First-principles data

According to r2SCAN, a Zn atom (bonded to 4 O; 3.60 Å from the defect) at an O vacancy holding two H (charge +2; as one H on metal and a hydroxyl; the missing O was bonded to 2 In and 2 Zn; nearest metals In at 1.9 Å, In at 2.1 Å, Zn at 2.4 Å, Zn at 3.1 Å and Ga at 3.6 Å) in amorphous InGaZnO4 of low density (5.53 g/cm³) (remark: such values missed their lab check; a learned potential made the glass) has a C_Q (e²qQ/h) of ⁶⁷Zn of 34.9 MHz and a quadrupolar asymmetry parameter η_Q of 0.29.